DFT results

V_O in amorphous In-Zn-O (In:Zn = 1:1 at. ratio), mean over sites, Fermi level at the conduction band minimum, against ½O₂ | DD-PBE0 (remark: a learned potential made the glass; not checked against measurements) | defect formation energy, q = +2: 3.15 eV
amorphous SiO₂ network averaging 1/6 OH group per Si atom (model stoichiometry Si₃₆O₇₅H₆), one H2 molecule, lowest-energy site in one cell, centered 2.91 Å from the nearest atom of the pristine glass, shortest H–H contact 2.71 Å | r²SCAN on r²SCAN+rVV10 geometries (remark: not checked against measurements; the glass is a bond-switching model) | gas insertion energy E_ins (w.r.t. the free gas, negative for binding): -0.04 eV
copper [Fm-3m], pair of substitutional Ag and F atoms on the Cu sublattice, 108-site supercell, pair separation 4.14 Å, lattice-site separation 4.37 Å, 2 common host neighbors | r2SCAN | V_rel(pair) − ΣV_rel(isolated defects): -0.1 Å3 | largest shift in position of any host atom: 0.08 Å | Bader charge on Ag: -0.17 e | minimum Ag-Cu distance: 2.58 Å | distance of the silver atom from its nominal lattice position: 0.01 Å | Bader charge on F: -0.75 e
amorphous Al₂O₃ capacitor with TaN(001) electrodes and 4.8 excess O atoms per nm², O atom (bonded to 4 Al at 1.82 to 1.96 Å; 4.3 Å into the amorphous Al2O3 from the electrode's outer plane) in a stack | LAK ΔSCF on r²SCAN geometries (remark: atoms' shifts narrowly missed their lab check; one small model of the interface; the stack has a lower, rebuilt form; the oxide's binding energies are probably too high) | E_B(O 1s) relative to E_F, calibrated to one measured peak: 532.00 eV